* Y substituted at the Ni position in non-crystalline Ni₅₀Zr₅₀, mean of the per-site values: RPBE on r2SCAN geometries (remark: not checked against measurements; a learned potential made the glass; only 1 site gave a value; sites were chosen for an easy hop of the host's atom) impurity–vacancy binding energy with a neighboring V_Ni (positive values mean attraction) 0.12 eV, ΔE‡ for the hop into a neighboring Ni vacancy 0.14 eV
* bare Cu2O(111), C atom (in C11H19O2; bonded to 4 C; one of 2 alike) of reacted 2,2,6,6-tetramethyl-3,5-heptanedione (enol) (split into C11H19O2 (on Cu) and H (on O)), coverage 0.81 per nm²: r2SCAN ΔSCF on r2SCAN+rVV10 geometries (remark: not checked against measurements; another termination may be more stable; the surface is metastable, as it has a lower form; includes a rearrangement of the slab; other products may be lower) core-level C 1s binding-energy shift (relative to C bonded to 4 C in gaseous Hthd, a mean over 2 such atoms) -0.26 eV, initial-state part of the C 1s shift (relative to C bonded to 4 C in gaseous Hthd, a mean over 2 such atoms) 0.99 eV, final-state (screening) part of the C 1s shift (relative to C bonded to 4 C in gaseous Hthd, a mean over 2 such atoms) -1.25 eV
* amorphous In-Ga-Zn oxide (In:Ga:Zn = 1:1:2), In atom (bonded to 6 O at 2.12 to 2.39 Å), defect-free, quenched sample 8: r²SCAN (remark: such values missed their lab check, which had only other elements; a learned potential made the glass) ¹¹⁵In quadrupolar coupling constant C_Q 175 MHz, asymmetry parameter of the nuclear quadrupole interaction 0.49
* O-doped Σ5 (001) twist grain boundary in fcc Al, A = 0.80 nm² per solute: r²SCAN (remark: not checked against measurements) interstitial free-surface segregation energy relative to bulk Al, solute left where the cleavage places it (negative when bound) -0.02 eV
* TiAl3 (space group I4/mmm), Re migration by the vacancy mechanism, starting from Re on Al's site and a vacancy of Al, whose lowest pair has Re moved to Ti's site: r²SCAN Bader charge of Re in the lowest-energy configuration -3.76 e, magnetic moment of the rhenium atom in the minimum-energy configuration 0 Bohr magnetons, relaxation volume Ω_rel of the lowest-energy state -7.2 Å3, closest Re-Al contact in the lowest-energy structure 2.58 Å, closest Re-Ti contact in the lowest-energy structure 2.71 Å
* Ga-Zn-O in the amorphous phase (Ga:Zn at. ratio 1:1), Ga atom (bonded to 4 O at 1.81 to 1.89 Å) (the higher in coupling of 2 such), defect-free quenched configuration #5: HSE06 on r2SCAN geometries (remark: such values missed their lab check; a learned potential made the glass) ⁷¹Ga quadrupole coupling C_Q (eQV_zz/h) 11.6 MHz
* wurtzite GaN, Mn–P complex (Mn_Ga–P_N), lowest formation energy configuration for each q: r²SCAN (remark: not checked against measurements) charge-state transition level (+2/+1) referenced to the VBM 0.44 eV, pressure coefficient of ε(+2/+1) − EV -1 meV/GPa, ∂(E_CBM − ε(+2/+1))/∂P 37 meV/GPa
* RuAl/HfO₂/RuAl capacitor (polar Pca2_1 (001) film, (110) electrodes, short-circuited), 8 cation planes thick, CsCl-type RuAl strained to fit the film, abrupt single-domain model, polarization counted from cubic fluorite, polarized from bottom to top, with one O moved from the film's outermost layer into the electrode at the top interface, one per 79 Å², neutral cell: PBEsol with a finer k-mesh on r2SCAN+rVV10 geometries (remark: the same calculation in r2SCAN+rVV10 missed its lab check) reaction energy for oxygen transfer from the film into the electrode 2.25 eV
* reaction Co(CH3CH(CH2)CH3)(tmeda)Cl* → Co(CH3C(CH2)CH3)(tmeda)Cl* + H* on Al/Co-terminated CoAl(110), tmeda: tetramethylethylenediamine: rev-vdW-DF2 (remark: the barrier may be far too high, as the path may not begin at the reactant's lowest pose) C-H bond length in the transition state (breaking bond) 1.53 Å, magnitude of the TS imaginary frequency with the slab atoms held fixed 896 cm^-1, q_Bader(ads) at the TS -1.15 e, zero-point energy contribution to the forward activation barrier -0.10 eV
* 4H-SiC (space group P63mc), Mg on Si's site next to interstitial F, in its lowest form at each charge: DD-r2SCAN (remark: not checked against measurements) lowest eigenvalue of the elastic dipole tensor in charge state -1, with the Fermi level at the VBM (positive for lattice expansion) 17.9 eV, intermediate principal double-force moment of the defect (elastic dipole, positive = expansive), charge -1, Fermi level at the top of the valence band 18.3 eV, highest principal component of the elastic dipole tensor, P_max (charge state -1, Fermi level at the valence band maximum, positive for expansion of the host) 33.9 eV
* zincblende GaAs (space group F-43m), S–vacancy complex (S_As–V_Ga), net magnetization 2 μB (q = 0), 1 μB (q = -1): r²SCAN (remark: the spin is unsure; depends on the cell's size; from an extrapolated curve; such barriers missed their lab check, and real ones can be far lower) classical hole trapping barrier from configuration-coordinate potential energy curves, defect charge -1 before capture 0.00 eV, Marcus barrier height for hole trapping at the defect with charge -1 0.00 eV
* wurtzite AlN (space group P6₃mc), B–B complex (B_Al–B_Al), charge +1, spin 1/2, about C1 symmetry, nucleus: Al with 4 N at 1.85 to 1.96 Å, 1.96 Å from the atom with the most spin: r2SCAN on HSE06 geometries (remark: the isotropic part lacks core polarization) isotropic hyperfine parameter a for ²⁷Al -24.9 MHz, ²⁷Al dipolar hyperfine coupling b (A∥ = a_iso + 2b) 0.88 MHz